Compound	Space group	Method	Remark	Excess enthalpy over a mechanical mixture of Amm2 Cd₂SeSO₈ and Amm2 Cu₂SeSO₈ [meV per atom]
CuCdSeSO₈	Cm, no. 8	LDA	doubtful: it includes the strain energy of another functional's geometry	8.745